formula, space group, case, theory, signed HSE06 gap of the bands employed (negative when valence and conduction bands overlap) [eV]
YHPo, P-6m2, "temperature: 300, bands: hse06, doping: 19", r2SCAN's bands fitted to HSE06's (without spin-orbit coupling), 2.01